## Ag3C3N3Te2S in Cm
DFT (PBEsol) results
remark: doubtful: it relaxed to a cell whose proportions differ from the given one's by over 8%
formation energy: 0.40 eV atom⁻¹

## TaMo2N3 in Amm2
DFT (PBEsol) results
lowest optical-branch frequency at the BZ center (negative for an imaginary mode): 109.2 cm^-1
electron-phonon interaction constant lambda: 1.021
electronic MFP λe (T = 300 K): 2.661 nm

## ZrNbP in I4/mmm
DFT (PBEsol) results
remark: without LO-TO splitting
highest-frequency Γ mode without LO–TO splitting: 334 cm^-1

## Li6SbAs in P4/mmm, m/n superlattice, m = 1, n = 1
r2SCAN meta-GGA results
calculated bandgap energy: 1.30 eV

## ZrTi2PdO in I4/mcm
DFT (PBEsol) results
average volume per atom: 14.3 Å³ per atom

## In2AlGaP3As in Cm, biaxial ε∥ = +1%, (010) plane
HSE06 hybrid DFT results
calculated bandgap energy: 1.61 eV

## Ru2SiP in P4/mmm
rev-vdW-DF2 results
remark: doubtful
average vF: 4.708 10⁵ m/s

## LaPbSbO6 in P312, biaxial ε∥ = +1%, (11-20) plane
DFT (PBEsol) results
remark: without LO-TO splitting
highest-frequency Γ mode without LO–TO splitting: 629 cm^-1